DFT results

compound; space group; case; functional; remark; result
Cl-terminated Si(110); -; reaction SiCl2(g) + Cl* → SiCl3* (insertion in a surface bond) at a surface Si atom, surface cell area 1.25 nm²; transition-state theory on HSE06-D3(BJ)//r2SCAN+rVV10; "not checked against measurements; includes the strain of a crowded layer"; "lg(k/s⁻¹), adsorbed state → TS, at 800 °C 5.3; lg(k/s⁻¹), adsorbed state → TS, at 1000 °C 6.2"
dissociation of CHFCl into CHF and Cl in the gas phase; -; -; ωB97M-V//ωB97X-D3(BJ); not checked against measurements; D_0 3.43 eV
fully strained (unrelaxed in-plane) epitaxial Ti layer on Pt(100); -; 2 atomic layers; r2SCAN+rVV10; -; "work function Φ 4.21 eV; shortest distance between the first layer and substrate Pt atoms 2.73 Å; absolute Hirshfeld spin moment per atom of the top layer 0.92 Bohr magnetons; d-band centre of the outermost atomic layer, referenced to the Fermi energy 1.38 eV"
amorphous InGaZnO_x (In/Ga/Zn molar ratio 4/1/1); -; O atom (bonded to 3 In and 1 Zn at 2.05 to 2.25 Å), pristine structure from quench run 1; DFT-r2SCAN; "such values missed their lab check; a learned potential made the glass"; "¹⁷O QCC (C_Q) 0.98 MHz; η (EFG) 0.50"
wurtzite AlN; P63mc, no. 186; point defect O_N, ground-state structure at each charge state q; DFT-r2SCAN; not checked against measurements; "lowest principal value of the elastic dipole tensor for q = -1, EF = E_VBM (positive = expansive) 1.9 eV; intermediate principal value of the elastic dipole tensor (positive = expansive) for charge state -1, Fermi level at the VBM 6.4 eV; P_max(q = -1, EF = E_VBM), largest eigenvalue of the elastic dipole tensor (positive = expansion) 12.3 eV"
AlMe2Cl adsorbed on α-quartz SiO2(10-10) with 7.6 vicinal silanols per nm²; -; non-dissociative adsorption, θ = 0.76 nm⁻²; r2SCAN+rVV10; -; "shortest adsorbate–surface Al–O distance 1.92 Å; length of the shortest O-H···Cl H-bond, measured from the surface H atom to the acceptor 2.08 Å; maximum adsorption-induced Al–Cl bond length change 0.087 Å; maximum adsorption-induced Al–C bond length change 0.026 Å"
MgO; Fm-3m; Na on Mg's site, charge -1, no free-carrier scattering, 1e20 defects/cm³; PBEsol (partly with r2SCAN force constants) + T-matrix and Boltzmann transport; the same calculation in r2SCAN missed its lab check on dopants that give free carriers; "mode-averaged phonon scattering rate at 2 THz due solely to defect-induced mass disorder 0.00029 ns⁻¹; mode-averaged phonon scattering rate at 3 THz due solely to defect-induced mass disorder 0.0016 ns⁻¹; mode-averaged phonon scattering rate at 4 THz due solely to defect-induced mass disorder 0.0056 ns⁻¹; mode-averaged phonon scattering rate at 6 THz due solely to defect-induced mass disorder 0.040 ns⁻¹; mode-averaged phonon scattering rate at 8 THz due solely to defect-induced mass disorder 0.44 ns⁻¹; mode-averaged phonon scattering rate at 12 THz due solely to defect-induced mass disorder 0.44 ns⁻¹"
C1 Si1; F-43m, no. 216; Ti substituting for Si at an extrinsic stacking fault (ESF) on (111), in the q = 0 charge state; PBEsol on r2SCAN geometries; not checked against measurements; segregation energy at the site closest to the fault plane (negative = bound) -0.057 eV
InGaZnO4; P2/m; Fe migration by the interstitial mechanism, with its cations ordered, path: the lowest for long-range travel along one line, charge +2; DFT-r2SCAN; "a rival form or path lies close; the supercell may bias an open shell's anisotropy; a doubtful electronic state; not checked against measurements"; "activation energy for migration under hydrostatic strain, volume change -1.5% 0.588 eV; activation energy for migration under hydrostatic strain, volume change +1.5% 0.699 eV; activation energy for migration under -2% biaxial strain in the (001) plane 0.532 eV; Em under [100] uniaxial stress at -1% strain 0.678 eV; Em under [100] uniaxial stress at +1% strain 0.611 eV"
CoAl; Pm-3m; free-standing 0.8 nm thick (110) film, 4 atomic layers, with 8.9 N atoms/nm² adsorbed in an ordered layer on the top face; DFT-PBEsol; "this method missed its lab check on elements' work functions; the adsorbed layer is unstable against desorbing as molecules"; mean work function φ (upper and lower surfaces) 5.19 eV
anatase (TiO2); -; point defect As_O; r2SCAN with HSE06 band edges; "a charge may not be stable; a further charge may be stable; this method missed its lab check"; lowest charge state that is stable -1 e
CH3CO* dissociation into CH3* and CO* on Ir(211); -; -; rev-vdW-DF2; -; "d(C–C) at the saddle point for the bond being cleaved 1.80 Å; transition-state imaginary-mode wavenumber with immobile slab atoms, sign dropped 365 1/cm; total net Bader charge of the adsorbed species in the TS geometry -0.10 e; ZPE difference between transition state and initial state -0.05 eV"